Computed values

HgZn4Se4Te (100) (No. 44), t_film = 6.3 Å by DFT (PBE) => surface energy σ 0.27 J m-2
rock-salt InN (Fm-3m), (110) surface, 16.5 Å film by DFT (r2SCAN) => surface energy σ 1.82 J m-2
LiZn3 (0001) (No. 194), t_film = 8.6 Å by r2SCAN+D4 (remark: doubtful: it includes the strain energy of another functional's geometry) => surface energy σ 1.00 J m-2
GaAl2As3 (010) (No. 44), t_film = 12.2 Å by SCAN (remark: doubtful: it includes the strain energy of another functional's geometry) => surface energy σ 0.89 J m-2
In3AsSb2 (010) (No. 44), t_film = 20.3 Å by DFT (PBE) => surface energy σ 0.35 J m-2
Mg3Au (P63/mmc), (0001) surface, 17.2 Å film by PET-OMAD-S (machine-learned potential) => surface energy σ 0.88 J m-2
Al4P2AsSb (11-20) (No. 160), t_film = 8.1 Å by PET-OMat-S (machine-learned potential) => surface energy σ 0.62 J m-2
ordered Hf0.5Zr0.5O2 (010) (No. 11), t_film = 7.2 Å by DFT (PBE) => surface energy σ 0.92 J m-2
ZnGeN2 (P3m1), (11-20) surface, 4.8 Å film by DFT (PBEsol) (remark: doubtful: it includes the strain energy of another functional's geometry) => surface energy σ 1.38 J m-2
cementite-type Pd3P (010), t_film = 3.7 Å by DFT (r2SCAN) => surface energy σ 1.43 J m-2
wurtzite CdSe (P63mc), (10-10) surface, 15.2 Å film by WC (remark: doubtful: it includes the strain energy of another functional's geometry) => surface energy σ 0.29 J m-2
Mg3Se2S (010) (No. 36), t_film = 10.8 Å by DFT (r2SCAN) (remark: doubtful: it includes the strain energy of another functional's geometry) => surface energy σ 0.55 J m-2
Ba2CuO3 (001) (No. 71), t_film = 6.5 Å by DFT (r2SCAN) (remark: doubtful: it includes the strain energy of another functional's geometry) => surface energy σ 0.45 J m-2
Ti (Fm-3m), (110) surface, 11.5 Å film by PET-OMat-S (machine-learned potential) => surface energy σ 1.77 J m-2; vs measured: Ti (P63/mmc): mean surface energy 1.7 J/m²
tetragonal germania (100), t_film = 11.1 Å by DFT (PBE) => surface energy σ 0.80 J m-2
Mn3Ir (P63/mmc), (0001) surface, 8.1 Å film by PBE+rVV10L (remark: doubtful: it includes the strain energy of another functional's geometry) => surface energy σ 3.06 J m-2
LiIO3 (P63), (10-10) surface, 18.7 Å film by MACE-MPA-0 (machine-learned potential) => surface energy σ 0.36 J m-2
YSc2N3 (110) (No. 139), t_film = 6.9 Å by DFT (PBE) (remark: doubtful: it includes the strain energy of another functional's geometry) => surface energy σ 0.93 J m-2
GeSiO4 (I41md), (110) surface, 6.5 Å film by rigid-ion Morse (force field) => surface energy σ 1.87 J m-2
B2 ZrRu (110), t_film = 13.7 Å by DFT (r2SCAN) => surface energy σ 2.26 J m-2
FeCo2Ni (100) (No. 119), t_film = 7.0 Å by WC (remark: doubtful: it includes the strain energy of another functional's geometry) => surface energy σ 3.17 J m-2
beta-NaFeO2-type lithium gallium sulfide (100), t_film = 6.5 Å by DFT (PBEsol) => surface energy σ 0.53 J m-2
Se (selenium) (No. 55), (110) face, t_film = 18.1 Å by DFT-LDA (remark: doubtful: it includes the strain energy of another functional's geometry) => surface energy σ 0.25 J m-2; vs measured: Se (P3121): mean surface energy 0.291 J/m² (sessile drop)
Pb5SeTe4 (R-3m), (11-20) surface, 9.0 Å film by r2SCAN+rVV10 (remark: doubtful: it includes the strain energy of another functional's geometry) => surface energy σ 0.43 J m-2